DFT results

r2SCAN meta-GGA predicts that Pt2Zn13 (P-1) has a stiffness matrix element C11 of 201 GPa, a stiffness matrix element C12 of 55.7 GPa, a stiffness matrix element C13 of 54.6 GPa, a stiffness matrix element C22 of 137 GPa, a stiffness matrix element C23 of 62.3 GPa and a stiffness matrix element C33 of 190 GPa.

r2SCAN+rVV10 predicts that Br2I4K2Tc (C2/m) has a net magnetic moment μ of 0.00 μB/atom.